| compound | space group | theory | heat of formation [eV per atom] |
|---|---|---|---|
| Ga4SbP3 | P-43m | HSE | -0.39 |
| monoclinic Cu$_{2}$WO$_{5}$ | C2/m | r2SCAN+U | -1.45 |